Compound	System	Functional	Average Bader charge per Ce atom [e]	Average Bader charge per Hf atom [e]	Average Bader charge per O atom [e]
m-phase HfO₂ (P21/c) with a cerium content of 6.25% of all cations	Hf₃₀Ce₂O₆₄ SQS supercell, one configuration, matched to the polar phase's (001) plane at 0% biaxial strain, own lowest-energy orientation	r2SCAN+rVV10	2.41	2.72	-1.35